Au6VTa in Cmmm | PBEsol | density of states within about 0.2 eV of the Fermi level: 0.714 states/eV per atom | spin polarisation near the Fermi level: 46.17 % | shear modulus (Hill average): 52.07 GPa | Young's modulus (Hill average): 142.8 GPa | largest spin moment on one atom: 2.167 μB | Poisson's ratio (Hill average): 0.371